First-principles data

DFT-r2SCAN run on AuInPdSn (space group F-43m, No. 216) finished: volume = 20.1 Å³/atom